Simulation summary

SevenNet-0 (machine-learned potential) predicts that the (100) surface of U2Pt2In [P42/mnm] (11.1 Å film) has a specific surface energy of 1.2 J/m2. PBEsol gives monoclinic Ag3Al(100) [C2/m] (film 6.0 angstroms in thickness) a specific surface energy of 1.2 J/m2. MACE-MPA-0 (machine-learned potential) predicts that monoclinic BaLaCuS3(010) [P2_1/m] (film 4.1 angstroms in thickness) has a specific surface energy of 0.5 J/m2. HSE06 gives tetragonal Ta4PtNi(101) [P4/mcc] (film 5.9 angstroms in thickness) (remark: doubtful: it includes the strain energy of another functional's geometry) a specific surface energy of 2.9 J/m2. PBEsol predicts that the (101) surface of CaPd4Sn2 [I4/mcm] (14.5 Å film) has a specific surface energy of 1.3 J/m2. r2SCAN predicts that rhombohedral BaSrPtGe(11-20) [R3m] (film 6.6 angstroms in thickness) has a specific surface energy of 0.6 J/m2. PBEsol gives the (110) surface of Y2ScZn [P4mm] (7.3 Å film) a specific surface energy of 1.1 J/m2. BEEF-vdW predicts that monoclinic NiWO4(010) [P2_1/c] (film 4.7 angstroms in thickness) (remark: doubtful: it includes the strain energy of another functional's geometry) has a specific surface energy of 0.5 J/m2. PBEsol gives tetragonal SrAgBi(001) [P4/nmm] (film 15.0 angstroms in thickness) a specific surface energy of 0.3 J/m2. HSE06 gives the (110) surface of MgSc5Ir4 [P4/mmm] (6.6 Å film) (remark: doubtful: it includes the strain energy of another functional's geometry) a specific surface energy of 1.8 J/m2. PBEsol predicts that rhombohedral TiW3(0001) [R-3m] (film 5.5 angstroms in thickness) has a specific surface energy of 3.6 J/m2. PBEsol predicts that the (101) surface of MgHf4In5 [P4/mmm] (12.2 Å film) has a specific surface energy of 1.5 J/m2. r2SCAN+rVV10 predicts that hexagonal Ti3Co2Cu3(10-10) [P-62m] (film 16.8 angstroms in thickness) has a specific surface energy of 3.0 J/m2. r2SCAN+rVV10 predicts that trigonal NiCu2Zn3(10-10) [P-3m1] (film 3.5 angstroms in thickness) has a specific surface energy of 1.8 J/m2. PBEsol predicts that monoclinic Pb3SnSSe3(010) [Cm] (film 8.5 angstroms in thickness) has a specific surface energy of 0.3 J/m2. r2SCAN predicts that orthorhombic MgTiAu4(010) [Cmmm] (film 4.3 angstroms in thickness) has a specific surface energy of 1.4 J/m2. HSE06 predicts that orthorhombic MnFe3Co2(100) [Cmmm] (film 7.9 angstroms in thickness) (remark: doubtful: it includes the strain energy of another functional's geometry) has a specific surface energy of 1.9 J/m2. LDA predicts that monoclinic Ca5As4P4(010) [C2/m] (film 18.1 angstroms in thickness) (remark: doubtful: it includes the strain energy of another functional's geometry) has a specific surface energy of 0.7 J/m2. r2SCAN gives alpha′-Ag3In(111) (film 7.2 angstroms in thickness) a specific surface energy of 0.7 J/m2. PBEsol predicts that orthorhombic NiAgIn2(010) [Imm2] (film 6.5 angstroms in thickness) (remark: doubtful: the cell's symmetry or starting geometry may have kept it from a lower structure) has a specific surface energy of 1.0 J/m2. rev-vdW-DF2 predicts that the (110) surface of Pt3Sb2 [Ibam] (11.1 Å film) (remark: doubtful: it includes the strain energy of another functional's geometry) has a specific surface energy of 1.5 J/m2. HISS predicts that orthorhombic YScInN3(010) [Pmmn] (film 7.1 angstroms in thickness) (remark: doubtful: it includes the strain energy of another functional's geometry) has a specific surface energy of 1.1 J/m2. r2SCAN+SOC predicts that tetragonal Ca3Pd2Au(110) [P4/mmm] (film 4.9 angstroms in thickness) (remark: doubtful: it includes the strain energy of another functional's geometry) has a specific surface energy of 0.7 J/m2. SevenNet-0 (machine-learned potential) predicts that rhombohedral SrIrNiZn(11-20) [R3m] (film 4.2 angstroms in thickness) has a specific surface energy of 1.3 J/m2. PBEsol predicts that monoclinic ordered In0.2Ga0.8As(010) [Cm] (film 4.1 angstroms in thickness) has a specific surface energy of 0.5 J/m2. PBEsol predicts that orthorhombic Fe2Pd6Cu(100) [Fmmm] (film 7.8 angstroms in thickness) has a specific surface energy of 2.0 J/m2. mBEEF predicts that orthorhombic CaFeO3(100) (film 10.5 angstroms in thickness) (remark: doubtful: it includes the strain energy of another functional's geometry) has a specific surface energy of 0.8 J/m2. rev-vdW-DF2 gives tetragonal Ba2Se3(110) [I4_1md] (film 6.4 angstroms in thickness) (remark: doubtful: it includes the strain energy of another functional's geometry) a specific surface energy of 0.6 J/m2. SOGGA predicts that hexagonal NaBeP(11-20) [P6_3/mmc] (film 7.3 angstroms in thickness) has a specific surface energy of 1.1 J/m2. GAM predicts that cubic V3Ir(110) [Fm-3m] (film 6.3 angstroms in thickness) (remark: doubtful: it includes the strain energy of another functional's geometry) has a specific surface energy of 3.2 J/m2. r2SCAN predicts that tetragonal La5Ag3(110) [P4/mmm] (film 5.3 angstroms in thickness) has a specific surface energy of 0.8 J/m2. MACE-MPA-0 (machine-learned potential) gives tetragonal GaO(001) [P4_12_12] (film 11.2 angstroms in thickness) a specific surface energy of 1.2 J/m2.